Calculated properties

a bilayer of WSSe (Se-W-S from the bottom) on WSSe (S-W-Se from the bottom) in AbA BcB stacking (under a vertical pressure of 2 GPa, sites lettered from the bottom, anions in capitals) was studied in rev-vdW-DF2 with spin-orbit coupling (remark: not checked against measurements), where its vacuum-aligned VBM at Γ (upper-side vacuum) equals -5.788 eV, its VBM weight on layer 1 from the bottom equals 44 %, its VBM weight on layer 2 from the bottom equals 56 %, its vacuum-aligned CBM at fractional position 0.55 along Γ→K (top-side vacuum reference) equals -4.580 eV, its fraction of the CBM state localized on layer 1 from the bottom equals 62 % and its fraction of the CBM state localized on layer 2 from the bottom equals 38 %. Within optB86b-vdW, a 4-layer stack of GaS in AbbA BccB CbbC BccB stacking (sites lettered from the bottom, anions in capitals) (remark: not checked against measurements) is found to have a VBM energy with the top-side vacuum level set to zero of -5.910 eV and a conduction-band minimum (CBM) measured from the upper-surface vacuum level of -4.106 eV.